Computed values

Task: estimate the DFT (PBEsol) result for RbNaZnO2 in C2/c.
Answer: electron effective mass m* 0.31 m₀

Q: What does DFT (r2SCAN) give for CsAlSeS in Ama2 (+1% uniaxial strain along [001], other dimensions held)?
A: The low-frequency dielectric constant is 6.8.

Task: estimate the vdW-DF-cx result for rhombohedral MoV2S6 in R-3, #148 (with the lattice vectors of MoSn2S6).
Answer: computed band gap Eg 0.00 eV

Q: What does hybrid DFT (HSE06) give for orthorhombic VRh in Cmmm, #65?
A: The lowest optical phonon frequency at Γ (imaginary shown as negative) is 155.0 cm-1.